[Boltzmann equation in r²SCAN] scheelite-type calcium molybdate: relative coherence contribution to the lattice thermal conductivity at 300 K (BTE, r2SCAN) = 10.88 %, ratio of κ_L in the most conductive direction to that in the least conductive at 300 K (Boltzmann transport, r²SCAN) = 1.09, r2SCAN phonon thermal conductivity κ_ph in the direction of poorest heat conduction at 300 K = 3.30 W/m-K, mean ratio of phonon line width to phonon frequency at 300 K (DFT-BTE, r2SCAN) = 2.42 %, lattice thermal conductivity (κ_xx + κ_yy + κ_zz)/3 at 300 K (r2SCAN, BTE) = 3.50 W/m-K; vs observed: thermal conductivity 0.04 W/(cm K) (scheelite, single crystal)
[Boltzmann equation in r²SCAN] MgBeTe2 in I-42d, No. 122: relative coherence contribution to the lattice thermal conductivity at 300 K (BTE, r2SCAN) = 0.71 %, ratio of κ_L in the most conductive direction to that in the least conductive at 300 K (Boltzmann transport, r²SCAN) = 1.14, r2SCAN phonon thermal conductivity κ_ph in the direction of poorest heat conduction at 300 K = 14.6 W/m-K, mean ratio of phonon line width to phonon frequency at 300 K (DFT-BTE, r2SCAN) = 0.50 %, lattice thermal conductivity (κ_xx + κ_yy + κ_zz)/3 at 300 K (r2SCAN, BTE) = 16.02 W/m-K
[Boltzmann equation in r²SCAN+rVV10] InAsTe3 in P21/m: relative coherence contribution to the lattice thermal conductivity at 300 K (BTE, r2SCAN) = 17.62 %, mean ratio of phonon line width to phonon frequency at 300 K (DFT-BTE, r2SCAN) = 4.99 %
[Boltzmann equation in r²SCAN] CdZnS2 in P-4m2, No. 115: relative coherence contribution to the lattice thermal conductivity at 300 K (BTE, r2SCAN) = 0.43 %, ratio of κ_L in the most conductive direction to that in the least conductive at 300 K (Boltzmann transport, r²SCAN) = 1.08, r2SCAN BTE phonon thermal conductivity κ_ph in the direction of poorest heat conduction at 300 K = 13.32 W/m-K, r2SCAN average phonon linewidth-to-frequency ratio at 300 K = 1.1 %, lattice thermal conductivity (κ_xx + κ_yy + κ_zz)/3 at 300 K (r2SCAN, BTE) = 14.03 W/m-K
[Boltzmann equation in r²SCAN] wolframite-type scandium tantalate in P2/c, No. 13: relative coherence contribution to the lattice thermal conductivity at 300 K (BTE, r2SCAN) = 4.09 %, ratio of κ_L in the most conductive direction to that in the least conductive at 300 K (Boltzmann transport, r²SCAN) = 1.77, r2SCAN phonon thermal conductivity κ_ph in the direction of poorest heat conduction at 300 K = 6.74 W/m-K, mean ratio of phonon line width to phonon frequency at 300 K (DFT-BTE, r2SCAN) = 1.58 %, lattice thermal conductivity (κ_xx + κ_yy + κ_zz)/3 at 300 K (r2SCAN, BTE) = 9.44 W/m-K
[Boltzmann equation in r²SCAN+rVV10] Tl2BiSbTe4 in P2/m, No. 10: relative coherence contribution to the lattice thermal conductivity at 300 K (BTE, r2SCAN) = 19.00 %, ratio of κ_L in the most conductive direction to that in the least conductive at 300 K (Boltzmann transport, r²SCAN) = 1.42, r2SCAN BTE phonon thermal conductivity κ_ph in the direction of poorest heat conduction at 300 K = 0.82 W/m-K, mean ratio of phonon line width to phonon frequency at 300 K (DFT-BTE, r2SCAN) = 5.60 %, lattice thermal conductivity (κ_xx + κ_yy + κ_zz)/3 at 300 K (r2SCAN, BTE) = 1.04 W/m-K
[Boltzmann equation in r²SCAN+rVV10] AgGaSeS in Cc, No. 9: relative coherence contribution to the lattice thermal conductivity at 300 K (BTE, r2SCAN) = 19.57 %, ratio of κ_L in the most conductive direction to that in the least conductive at 300 K (Boltzmann transport, r²SCAN) = 1.24, r2SCAN BTE phonon thermal conductivity κ_ph in the direction of poorest heat conduction at 300 K = 0.56 W/m-K, mean ratio of phonon line width to phonon frequency at 300 K (DFT-BTE, r2SCAN) = 4.52 %, lattice thermal conductivity (κ_xx + κ_yy + κ_zz)/3 at 300 K (r2SCAN, BTE) = 0.62 W/m-K
[Boltzmann equation in r²SCAN+rVV10] ZrOTe in P4/nmm, No. 129: relative coherence contribution to the lattice thermal conductivity at 300 K (BTE, r2SCAN) = 1.00 %, lattice thermal conductivity anisotropy κ_max/κ_min at 300 K (dispersion-corrected r2SCAN) = 6.47, r2SCAN BTE phonon thermal conductivity κ_ph in the direction of poorest heat conduction at 300 K = 2.10 W/m-K, mode-averaged phonon linewidth normalized by frequency at 300 K in r2SCAN with van der Waals corrections = 1.7 %, lattice thermal conductivity (κ_xx + κ_yy + κ_zz)/3 at 300 K (r2SCAN, BTE) = 9.77 W/m-K
[Boltzmann equation in r²SCAN] Ca6SnO8 in Fm-3m: relative coherence contribution to the lattice thermal conductivity at 300 K (BTE, r2SCAN) = 4.38 %, ratio of κ_L in the most conductive direction to that in the least conductive at 300 K (Boltzmann transport, r²SCAN) = 1.00, r2SCAN phonon thermal conductivity κ_ph in the direction of poorest heat conduction at 300 K = 8.70 W/m-K, mean ratio of phonon line width to phonon frequency at 300 K (DFT-BTE, r2SCAN) = 1.66 %, lattice thermal conductivity (κ_xx + κ_yy + κ_zz)/3 at 300 K (r2SCAN, BTE) = 8.66 W/m-K
[Boltzmann equation in r²SCAN] Cu2BeSnSe4 in I-4: relative coherence contribution to the lattice thermal conductivity at 300 K (BTE, r2SCAN) = 1.67 %, ratio of κ_L in the most conductive direction to that in the least conductive at 300 K (Boltzmann transport, r²SCAN) = 1.03, r2SCAN BTE phonon thermal conductivity κ_ph in the direction of poorest heat conduction at 300 K = 6.20 W/m-K, mean ratio of phonon line width to phonon frequency at 300 K (DFT-BTE, r2SCAN) = 1.90 %, Tr(κ_L)/3 (r2SCAN, T = 300 K) = 6.26 W/m-K
[Boltzmann equation in r²SCAN] Cu2MgSnTe4 in I-42m, No. 121: relative coherence contribution to the lattice thermal conductivity at 300 K (BTE, r2SCAN) = 1.20 %, ratio of κ_L in the most conductive direction to that in the least conductive at 300 K (Boltzmann transport, r²SCAN) = 1.20, r2SCAN BTE phonon thermal conductivity κ_ph in the direction of poorest heat conduction at 300 K = 5.34 W/m-K, mean ratio of phonon line width to phonon frequency at 300 K (DFT-BTE, r2SCAN) = 1.56 %, lattice thermal conductivity (κ_xx + κ_yy + κ_zz)/3 at 300 K (r2SCAN, BTE) = 6.04 W/m-K, r2SCAN orientationally averaged lattice thermal conductivity κ_lat for 20 nm grains at 300 K = 1.49 W/m-K
[Boltzmann equation in r²SCAN] Y2MnS4 in Cmc2_1, No. 36: relative coherence contribution to the lattice thermal conductivity at 300 K (BTE, r2SCAN) = 13.68 %, mean ratio of phonon line width to phonon frequency at 300 K (DFT-BTE, r2SCAN) = 3.44 %
[Boltzmann equation in r²SCAN] Zn2AsI in I-42d, No. 122: relative coherence contribution to the lattice thermal conductivity at 300 K (BTE, r2SCAN) = 20.45 %, ratio of κ_L in the most conductive direction to that in the least conductive at 300 K (Boltzmann transport, r²SCAN) = 1.18, r2SCAN BTE phonon thermal conductivity κ_ph in the direction of poorest heat conduction at 300 K = 0.82 W/m-K, mean ratio of phonon line width to phonon frequency at 300 K (DFT-BTE, r2SCAN) = 5.74 %, Tr(κ_L)/3 (r2SCAN, T = 300 K) = 0.873 W/m-K
[Boltzmann equation in r²SCAN] Ba4TiSn3Si12O36 in P312: relative coherence contribution to the lattice thermal conductivity at 300 K (BTE, r2SCAN) = 22.86 %, mean ratio of phonon line width to phonon frequency at 300 K (DFT-BTE, r2SCAN) = 1.73 %, Tr(κ_L)/3 (r2SCAN, T = 300 K) = 2.67 W/m-K
[Boltzmann equation in r²SCAN] NaLuO2 in R-3m, No. 166: relative coherence contribution to the lattice thermal conductivity at 300 K (BTE, r2SCAN) = 1.54 %, ratio of κ_L in the most conductive direction to that in the least conductive at 300 K (Boltzmann transport, r²SCAN) = 2.74, r2SCAN BTE phonon thermal conductivity κ_ph in the direction of poorest heat conduction at 300 K = 5.05 W/m-K, mean ratio of phonon line width to phonon frequency at 300 K (DFT-BTE, r2SCAN) = 2.40 %, Tr(κ_L)/3 (r2SCAN, T = 300 K) = 10.9 W/m-K
[Boltzmann equation in r²SCAN] CdZnSeS in R3m, No. 160: relative coherence contribution to the lattice thermal conductivity at 300 K (BTE, r2SCAN) = 1.92 %, ratio of κ_L in the most conductive direction to that in the least conductive at 300 K (Boltzmann transport, r²SCAN) = 1.09, r2SCAN BTE phonon thermal conductivity κ_ph in the direction of poorest heat conduction at 300 K = 5.41 W/m-K, mean ratio of phonon line width to phonon frequency at 300 K (DFT-BTE, r2SCAN) = 3.27 %, Tr(κ_L)/3 (r2SCAN, T = 300 K) = 5.6 W/m-K
[Boltzmann equation in r²SCAN] Ruddlesden–Popper Ba3Sn2O7: relative coherence contribution to the lattice thermal conductivity at 300 K (BTE, r2SCAN) = 5.46 %, ratio of κ_L in the most conductive direction to that in the least conductive at 300 K (Boltzmann transport, r²SCAN) = 1.87, r2SCAN phonon thermal conductivity κ_ph in the direction of poorest heat conduction at 300 K = 3.35 W/m-K, mean ratio of phonon line width to phonon frequency at 300 K (DFT-BTE, r2SCAN) = 2.36 %, lattice thermal conductivity (κ_xx + κ_yy + κ_zz)/3 at 300 K (r2SCAN, BTE) = 5.29 W/m-K
[Boltzmann equation in r²SCAN+rVV10] SnGeSe2 in Pm: relative coherence contribution to the lattice thermal conductivity at 300 K (BTE, r2SCAN) = 8.87 %, mean ratio of phonon line width to phonon frequency at 300 K (DFT-BTE, r2SCAN) = 4.83 %
[Boltzmann equation in r²SCAN] Y3GaSe2 in Immm, No. 71: relative coherence contribution to the lattice thermal conductivity at 300 K (BTE, r2SCAN) = 0.93 %, mean ratio of phonon line width to phonon frequency at 300 K (DFT-BTE, r2SCAN) = 0.41 %
[Boltzmann equation in r²SCAN+rVV10] In4Se3 in Pnnm: relative coherence contribution to the lattice thermal conductivity at 300 K (BTE, r2SCAN) = 16.13 %, lattice thermal conductivity anisotropy κ_max/κ_min at 300 K (dispersion-corrected r2SCAN) = 2.13, smallest principal value of the lattice thermal conductivity tensor at 300 K from r²SCAN with van der Waals interactions = 0.56 W/m-K, mode-averaged phonon linewidth normalized by frequency at 300 K in r2SCAN with van der Waals corrections = 3.6 %, lattice thermal conductivity (κ_xx + κ_yy + κ_zz)/3 at 300 K (r2SCAN, BTE) = 0.81 W/m-K; vs observed: thermal conductivity 1 W/(m K) (polycrystal, 298 K, spark plasma sintered, micron-sized grains)
[Boltzmann equation in r²SCAN] BeRh2O4 in Pnma, No. 62: relative coherence contribution to the lattice thermal conductivity at 300 K (BTE, r2SCAN) = 0.00 %, ratio of κ_L in the most conductive direction to that in the least conductive at 300 K (Boltzmann transport, r²SCAN) = 1.19, r2SCAN BTE phonon thermal conductivity κ_ph in the direction of poorest heat conduction at 300 K = 62.84 W/m-K, mean ratio of phonon line width to phonon frequency at 300 K (DFT-BTE, r2SCAN) = 0.30 %, Tr(κ_L)/3 (r2SCAN, T = 300 K) = 67.7 W/m-K
[Boltzmann equation in r²SCAN+rVV10] MgCd2ZnS4 in I-4: relative coherence contribution to the lattice thermal conductivity at 300 K (BTE, r2SCAN) = 1.11 %, lattice thermal conductivity anisotropy κ_max/κ_min at 300 K (dispersion-corrected r2SCAN) = 1.07, smallest principal value of the lattice thermal conductivity tensor at 300 K from r²SCAN with van der Waals interactions = 7.70 W/m-K, mode-averaged phonon linewidth normalized by frequency at 300 K in r2SCAN with van der Waals corrections = 1.4 %, lattice thermal conductivity (κ_xx + κ_yy + κ_zz)/3 at 300 K (r2SCAN, BTE) = 8.06 W/m-K
[Boltzmann equation in r²SCAN] Al2Ge2O7 in C2/c: relative coherence contribution to the lattice thermal conductivity at 300 K (BTE, r2SCAN) = 4.60 %, ratio of κ_L in the most conductive direction to that in the least conductive at 300 K (Boltzmann transport, r²SCAN) = 1.07, r2SCAN phonon thermal conductivity κ_ph in the direction of poorest heat conduction at 300 K = 11.63 W/m-K, mean ratio of phonon line width to phonon frequency at 300 K (DFT-BTE, r2SCAN) = 1.26 %, lattice thermal conductivity (κ_xx + κ_yy + κ_zz)/3 at 300 K (r2SCAN, BTE) = 12.09 W/m-K
[Boltzmann equation in r²SCAN+rVV10] Zr3Te4S2 in P3m1, No. 156: relative coherence contribution to the lattice thermal conductivity at 300 K (BTE, r2SCAN) = 1.00 %, mode-averaged phonon linewidth normalized by frequency at 300 K in r2SCAN with van der Waals corrections = 1.2 %